Calculated properties

- TiSi by thermal ALD from Ti(N(CH3)2)4 (first pulse), SiHCl3 (second pulse) and H2 (third pulse) on the Si-terminated TiSi(210) surface (axes b < c < a), doses: 10 Pa for 2 s then 100 Pa for 10 s then 100 Pa for 10 s, with 5 s purges: a mean-field microkinetic model on optB88-vdW//rev-vdW-DF2 (worse than guessing on published processes) (remark: this model missed its lab check; growth from the precursor alone may be false; the model has no sink for the precursor's carbon, so any that stays limits growth; some by-products' volatility is assumed; saturation is unsure, as dense layers rebuild the surface; etching; that may be false, as this functional puts deposition too far uphill; the amount may depend on the film's assumed reach; the precursor alone deposits more if its residues can form a compound; etching may be this functional's error) net Si growth per cycle (400 °C) -3.8 atoms/nm², net Ti growth per cycle (400 °C) -3.8 atoms/nm²
- thermal ALD of TiSi2 on Si-terminated C49-TiSi2(021) (axes a < c < b) from Ti(N(CH3)2)2Cl2, then SiH4, doses: 10 Pa for 2 s then 100 Pa for 10 s, with 5 s purges: a mean-field microkinetic model on rev-vdW-DF2 (worse than guessing on published processes) (remark: this model missed its lab check; growth from the precursor alone may be false; the model has no sink for the precursor's carbon, so any that stays limits growth; some by-products' volatility is assumed; self-limited growth, with solid Si3N4 favoured; the precursor alone deposits more if its residues can form a compound) net Si growth per cycle (400 °C) 0.44 atoms/nm², net Ti growth per cycle (400 °C) 0.22 atoms/nm²
- thermal ALD of Ti5Si3 on Si/Ti-terminated Ti5Si3(0001) from Ti(CH3)2Cp2, then SiH4, doses: 10 Pa for 2 s then 100 Pa for 10 s, with 5 s purges: a mean-field microkinetic model on optB88-vdW//rev-vdW-DF2 (worse than guessing on published processes) (remark: this model missed its lab check; the model has no sink for the precursor's carbon, so any that stays limits growth; no growth of Ti5Si3, with solid TiC favoured; that may be false, as this functional puts deposition too far uphill) net Si growth per cycle (100 °C) 0.00 atoms/nm², net Ti growth per cycle (100 °C) 0.00 atoms/nm²
- ZrSi2 grown by three-step thermal ALD on Si-terminated ZrSi2(021) (indexed with c < a < b) from ZrI4, SiH4 and H2 in that order, doses: 10 Pa for 2 s then 100 Pa for 10 s then 100 Pa for 10 s, with 5 s purges: a mean-field microkinetic model on RPBE//rev-vdW-DF2 (worse than guessing on published processes) (remark: this model missed its lab check; some by-products' volatility is assumed; no growth of ZrSi2; that may be false, as this functional puts deposition too far uphill) net Si growth per cycle (100 °C) 0.00 atoms/nm², net Zr growth per cycle (100 °C) 0.00 atoms/nm², net Si growth per cycle (200 °C) 0.00 atoms/nm², net Zr growth per cycle (200 °C) 0.00 atoms/nm², net Si growth per cycle (300 °C) 0.0060 atoms/nm², net Zr growth per cycle (300 °C) 0.0050 atoms/nm²
- thermal ALD of MoSi2 films on a (10-11)-oriented, Si-terminated hexagonal MoSi2 substrate by successive exposures to MoCl5 and SiH4, doses: 10 Pa for 2 s then 100 Pa for 10 s, with 5 s purges: a mean-field microkinetic model on r2SCAN+rVV10//rev-vdW-DF2 (worse than guessing on published processes) (remark: this model missed its lab check; some by-products' volatility is assumed; saturation is unsure, as dense layers rebuild the surface; no growth of MoSi2; that may be false, as this functional puts deposition too far uphill; the amount may depend on the film's assumed reach) net Si growth per cycle (200 °C) -0.0051 atoms/nm²
- thermal ALD of TaSi2 on Si-terminated TaSi2(10-12) from TaH3Cp2, then Si2Cl6, then H2, doses: 10 Pa for 2 s then 100 Pa for 10 s then 100 Pa for 10 s, with 5 s purges: a mean-field microkinetic model on optB88-vdW//rev-vdW-DF2 (worse than guessing on published processes) (remark: this model missed its lab check; the model has no sink for the precursor's carbon, so any that stays limits growth; saturation is unsure, as dense layers rebuild the surface; no growth of TaSi2, with solid SiC favoured; that may be false, as this functional puts deposition too far uphill) net Si growth per cycle (300 °C) 0.00 atoms/nm², net Ta growth per cycle (300 °C) 0.00 atoms/nm²